Computed values

[DFT-r2SCAN] Sn2Fe2Th2C (C2/m, No. 12): formation enthalpy = -0.36 eV atom⁻¹
[DFT-r2SCAN] Zr8C3Bi2N3 (P-3m1, No. 164): bulk modulus B0 = 170 GPa
[DFT-r2SCAN] HfRu2Zn (P4/mmm): CIELAB lightness = 72, CIELAB a* = 2, colour coordinate b* = -5, C* = 5
[r²SCAN+rVV10] ZrLa2Se5 (Pnma, No. 62): mean atomic volume = 24.8 Å³/atom
[DFT-r2SCAN] La2Ni3CuSb4 (P-4m2): computed Eg = 0.00 eV
[DFT-r2SCAN] GaNi4Ca2Ge3 (P-4m2, No. 115): elastic stiffness C11 = 171 GPa, elastic stiffness C12 = 48.3 GPa, elastic stiffness C13 = 92.8 GPa, elastic stiffness C33 = 151 GPa, elastic stiffness C44 = 50.1 GPa, elastic stiffness C66 = 30.6 GPa
[DFT-r2SCAN] Sr2RhAg (P4/mmm): first-neighbor distance r(Sr–Rh) = 3.13 Å, first-neighbor distance r(Sr–Ag) = 3.37 Å
[DFT-r2SCAN] IrRuCoW (Pmmm, No. 47): total DOS at the Fermi energy calculated with SOC = 0.49 per eV per atom, E_coh with spin-orbit coupling = 6.27 eV atom⁻¹